Calculated properties

- reaction Rh(MeCp)(chd)* → Rh(MeCp)* + chd* on Rh(111) precovered with 5.7 NH per nm², 1.57 nm² cell, chd: 1,3-cyclohexadiene: optB88-vdW//rev-vdW-DF2 (remark: the same calculation in rev-vdW-DF2 missed its lab check on clean surfaces' barriers; DFT didn't follow the whole path) transition-state energy relative to the adsorbed reactant 1.37 eV, E_TS − E(gas-phase reactant) 0.34 eV
- formation of Ir(1,5-COD)* and cyclo[C(CHCH3)CHCHCHCH]* from Ir(cyclo[C(CHCH3)CHCHCHCH])(1,5-COD)* on Ir(211), cod: 1,5-cyclooctadiene: r²SCAN+rVV10//rev-vdW-DF2 (remark: the same calculation in rev-vdW-DF2 missed its lab check; an adsorbate's ring lies on the surface, and has nearly left its metal) transition-state energy relative to the adsorbed reactant 0.53 eV
- reaction RuO(cymene)* → RuO* + cymene* on Ru(10-15), cymene: p-cymene: RPBE//rev-vdW-DF2 (remark: a bond is so stretched that an adsorbate may be little more than its pieces) transition-state energy relative to the adsorbed reactant 0.01 eV